Computed values

HISS run on monoclinic HfO2, fluorine interstitial next to a hydrogen interstitial, total magnetization (μB): 1 for q = +1, 0 for q = 0 (remark: such values missed their lab check) finished: energy released on relaxing charge state +1 from the equilibrium geometry of charge state 0 to its own = 1.60 eV, Huang–Rhys factor in charge state +1, starting from the geometry of charge state 0 = 50, ħω_eff, charge state q = +1, along the +1/0 configuration coordinate = 28 meV, energy released on relaxing charge state 0 from the equilibrium geometry of charge state +1 to its own = 1.79 eV, Huang–Rhys factor in charge state 0, starting from the geometry of charge state +1 = 53, ħω_eff, charge state q = 0, along the +1/0 configuration coordinate = 31 meV
PW6B95-D3(BJ)//ωB97X-D3(BJ) run on the reactant complex of the gas-phase reaction MoO2Br2 + Si(OH)(CH3)(OSiH3)2 → MoO(OSi(CH3)(OSiH3)2)(OH)Br2, singlet; second reactant: a molecular model of a silanol beside a methyl; surface modeled: a low-k organosilicate (remark: not checked against measurements) finished: ΔH_298 with respect to the isolated reactants = -50.1 kJ/mol